DFT results

compound	space group	case	theory	remark	result
Cs2RbI3	I4/mmm	uniaxial strain ε = +3% along [001]	MACE-MPA-0+D3(BJ) (machine-learned potential)	-	energy relative to the unstrained structure 3.391 meV/atom; σ_uniaxial (tensile > 0) 0.635 GPa
Hf2ZrS6	P-3m1	+4.5% shear strain between [11-20] and [1-100]	r²SCAN+rVV10	-	calculated band gap 0.9 eV
NaLaTi2O6	P4/mmm	in the NaLaZr2O6 lattice	LAK	doubtful	hole eff. mass (directional harmonic avg.) 1.411 m_0
ScTaO4	I-4m2	-3% uniaxial strain along [100]	GGA-PBEsol	doubtful	average electron effective mass 0.49 m_0